Computed values

Cl:Si₀.₅Ge₀.₅(100)-2×1 with one terminal Cl on each of the two atoms of every dimer, one impact of a neutral 25 eV Ar atom, incident along the normal, aimed at a point 0.1 Å from the middle of the widest gap between the top atoms, on a line that passes 1.85 Å from Ge 1.2 Å below the top and 0.23 Å from Ge 2.5 Å below the top, slab at 0 K, depths below the host's highest atom, negative above it
functional: r2SCAN molecular dynamics
remark: one trajectory, not a mean
depth coordinate of the projectile at time 237.8 fs: -4.59 Å